Simulation summary

With LAK ΔSCF on r²SCAN geometries, we obtain for an O atom (neighbours Ga at 1.82 Å (which has 4 O), Ga at 1.93 Å (5 O), In at 2.19 Å (5 O), Zn at 2.31 Å (5 O); 2.58 Å from the defect) at an O vacancy (charge +2; the missing O was bonded to 2 In, 1 Ga and 1 Zn; nearest metals In at 2.3 Å, Zn at 2.3 Å, In at 2.9 Å, Ga at 2.9 Å and Ga at 3.4 Å) in amorphous mixed oxide of indium, gallium and zinc in the atomic proportions 2:3:1 (remark: not checked against measurements; a learned potential made the glass; without the cell's charged background, about 0.2 eV higher per unit of positive charge) a core-level O 1s binding-energy shift (relative to its element's mean in the defect-free film) of -0.07 eV.
Calculations on heavily doped GaP (F-43m) with 3.12% substitution of Ga by Mg ([Mg] = 7.7×10²⁰ cm⁻³) (periodic neutral impurities, r2SCAN lattice of the undoped host, spin-orbit coupling neglected) with TASK on r²SCAN geometries (remark: the same calculation in HSE06 missed its lab check) yield an optical effective mass (undoped host with as many holes in rigid bands) of 0.436 m_e and a unscreened plasma energy (undoped host with as many holes in rigid bands) of 1.56 eV.